{"compound": "ZrNiCuAl", "space_group": "P-3m1", "system": "Cd substituting for Al (next to 6 Ni), 1 in 8", "method": "PBEsol", "mean density of states in a window of roughly ±0.4 eV centred on EF [states/eV per atom]": 0.577}
{"compound": "Pd₆Sb₂P", "space_group": "P31m, No. 157", "method": "LDA", "mean density of states in a window of roughly ±0.4 eV centred on EF [states/eV per atom]": 0.550}
{"compound": "Ni₅PdPtMn", "space_group": "P4/mmm, No. 123", "method": "r2SCAN", "mean density of states in a window of roughly ±0.4 eV centred on EF [states/eV per atom]": 0.939, "spin polarisation in the vicinity of the Fermi level [%]": -54.39, "largest atomic spin magnetic moment [μ_B]": 3.726}
{"compound": "V6FeIr", "space_group": "Pm-3", "method": "PBEsol", "mean density of states in a window of roughly ±0.4 eV centred on EF [states/eV per atom]": 0.794, "G_Hill [GPa]": 122.1, "Young's modulus E in the Hill approximation [GPa]": 314.5, "elastic tensor component C11 [GPa]": 466.7, "elastic tensor component C12 [GPa]": 136.9, "elastic tensor component C44 [GPa]": 99.75}
{"compound": "Sn₄AgAuCo₂", "space_group": "P2/m, No. 10", "method": "r2SCAN+rVV10", "mean density of states in a window of roughly ±0.4 eV centred on EF [states/eV per atom]": 0.589}
{"compound": "Al₂ZrSr₃O₉", "space_group": "P3̄m1, No. 164", "system": "Sn(Al), 1 out of 4", "method": "rev-vdW-DF2", "mean density of states in a window of roughly ±0.4 eV centred on EF [states/eV per atom]": 0.495}
{"compound": "Sc₅Sb₄Bi", "space_group": "Immm, No. 71", "method": "PBEsol", "mean density of states in a window of roughly ±0.4 eV centred on EF [states/eV per atom]": 0.222}
{"compound": "Zn₈Mg₃Ca", "space_group": "Cm, No. 8", "system": "neutral V(Mg) (next to 4 Mg and 12 Zn), supercell size: 36 atoms", "method": "PBEsol", "mean density of states in a window of roughly ±0.4 eV centred on EF [states/eV per atom]": 0.316}
{"compound": "Sn₄GaMg₃Sr₂", "space_group": "P4̄m2, No. 115", "system": "neutral V(Sn) (site 3 of 3), supercell size: 30 atoms", "method": "HISS", "mean density of states in a window of roughly ±0.4 eV centred on EF [states/eV per atom]": 0.298}
{"compound": "Zn₄Zr₃Se", "space_group": "I4/mcm, No. 140", "method": "r2SCAN-L", "mean density of states in a window of roughly ±0.4 eV centred on EF [states/eV per atom]": 0.502}
{"compound": "Pt₃Mo", "space_group": "Pmmm, No. 47", "method": "PBEsol", "mean density of states in a window of roughly ±0.4 eV centred on EF [states/eV per atom]": 0.776}
{"compound": "AlNi₃Co₃Nb", "space_group": "Amm2, No. 38", "system": "neutral Ni(Al), supercell size: 32 atoms", "method": "SOGGA", "mean density of states in a window of roughly ±0.4 eV centred on EF [states/eV per atom]": 1.069, "spin polarisation in the vicinity of the Fermi level [%]": -35.50, "net magnetic moment of the simulation cell (spin only) [μ_B]": 11.95, "largest atomic spin magnetic moment [μ_B]": 0.993}
{"compound": "AuPt₈", "space_group": "I4/mmm, No. 139", "method": "r2SCAN", "mean density of states in a window of roughly ±0.4 eV centred on EF [states/eV per atom]": 1.415}
{"compound": "NbVCu2Ge4", "space_group": "P4mm", "system": "neutral H interstitial, 32-atom cell", "method": "PBEsol", "mean density of states in a window of roughly ±0.4 eV centred on EF [states/eV per atom]": 0.337}
{"compound": "GeSiCSn", "space_group": "Pmc21", "method": "HSE06", "mean density of states in a window of roughly ±0.4 eV centred on EF [states/eV per atom]": 0.029}
{"compound": "Ba2Ag4SnAs3", "space_group": "P-4m2", "method": "r2SCAN", "remark": "doubtful", "mean density of states in a window of roughly ±0.4 eV centred on EF [states/eV per atom]": 0.327}
{"compound": "In₅ZnRh₂", "space_group": "P4₂/m, No. 84", "system": "neutral V(Rh), supercell size: 32 atoms", "method": "r2SCAN+SOC", "mean density of states in a window of roughly ±0.4 eV centred on EF [states/eV per atom]": 0.275}
{"compound": "TiAu4", "space_group": "C2/m", "system": "Ru substituting for Ti, 1 in 6", "method": "WC", "mean density of states in a window of roughly ±0.4 eV centred on EF [states/eV per atom]": 0.647, "spin polarisation in the vicinity of the Fermi level [%]": 0.73, "net magnetic moment of the simulation cell (spin only) [μ_B]": 3.207, "largest atomic spin magnetic moment [μ_B]": 1.712}
{"compound": "La5Sn3Br", "space_group": "P63/mcm", "method": "HSE06", "mean density of states in a window of roughly ±0.4 eV centred on EF [states/eV per atom]": 0.659}
{"compound": "In₂Ir", "space_group": "I4/mcm, No. 140", "method": "PBEsol", "mean density of states in a window of roughly ±0.4 eV centred on EF [states/eV per atom]": 0.529}
{"compound": "MgLaSi2", "space_group": "I41/amd", "method": "mBEEF", "mean density of states in a window of roughly ±0.4 eV centred on EF [states/eV per atom]": 0.245}
{"compound": "Bi₂AuPd₃Sb₆", "space_group": "R3̄, No. 148", "method": "LDA (VWN)", "mean density of states in a window of roughly ±0.4 eV centred on EF [states/eV per atom]": 0.424}
{"compound": "NbRuO₄", "space_group": "P4̄2₁m, No. 113", "system": "Se(O) (next to 1 Nb and 2 Ru), 1 out of 16", "method": "r2SCAN+D3(BJ)-ATM", "mean density of states in a window of roughly ±0.4 eV centred on EF [states/eV per atom]": 0.332}
{"compound": "Ba4CaAl5Sn", "space_group": "P-6m2", "system": "neutral Al vacancy (3-fold site), 33-atom cell", "method": "r2SCAN", "remark": "doubtful: the average over energy may be far from the value at the Fermi level itself, and can even change the other way", "mean density of states in a window of roughly ±0.4 eV centred on EF [states/eV per atom]": 0.330}
{"compound": "hcp copper", "method": "SCAN", "mean density of states in a window of roughly ±0.4 eV centred on EF [states/eV per atom]": 0.336}
{"compound": "Al₄HgAg₇", "space_group": "C2/m, No. 12", "system": "distant pair", "method": "OFR2", "mean density of states in a window of roughly ±0.4 eV centred on EF [states/eV per atom]": 0.258}
{"compound": "Pt₅Pd₃Si₂Ge₆", "space_group": "Pm, No. 6", "method": "r2SCAN", "mean density of states in a window of roughly ±0.4 eV centred on EF [states/eV per atom]": 0.268}
{"compound": "Y3Mn2Ge7", "space_group": "P2/m", "system": "neutral Mn vacancy, 24-atom cell", "method": "HSE12", "mean density of states in a window of roughly ±0.4 eV centred on EF [states/eV per atom]": 0.332, "spin polarisation in the vicinity of the Fermi level [%]": -21.33, "net magnetic moment of the simulation cell (spin only) [μ_B]": 10.05, "largest atomic spin magnetic moment [μ_B]": 3.874}
{"compound": "2H-NbS2", "space_group": "P63/mmc", "system": "Ge substituting for S, 25% Ge", "method": "HSE12s", "mean density of states in a window of roughly ±0.4 eV centred on EF [states/eV per atom]": 0.420}
{"compound": "PtFe₈Ti₃", "space_group": "P3m1, No. 156", "system": "neutral V(Fe) (site 2 of 4), supercell size: 36 atoms", "method": "PBEsol", "remark": "doubtful", "mean density of states in a window of roughly ±0.4 eV centred on EF [states/eV per atom]": 1.176, "spin polarisation in the vicinity of the Fermi level [%]": -12.48, "net magnetic moment of the simulation cell (spin only) [μ_B]": 27.22, "largest atomic spin magnetic moment [μ_B]": 1.737}
{"compound": "SnVMo₂S₈", "space_group": "P3m1, No. 156", "system": "neutral Vac(Mo) (site 1 of 2), supercell size: 36 atoms", "method": "r2SCAN+rVV10", "mean density of states in a window of roughly ±0.4 eV centred on EF [states/eV per atom]": 0.172, "spin polarisation in the vicinity of the Fermi level [%]": -6.18, "net magnetic moment of the simulation cell (spin only) [μ_B]": 3.051, "largest atomic spin magnetic moment [μ_B]": 1.068}
{"compound": "Co2AgAl", "space_group": "P-6m2", "system": "Mg substituting for Ag, 1 in 9", "method": "r2SCAN", "mean density of states in a window of roughly ±0.4 eV centred on EF [states/eV per atom]": 0.558}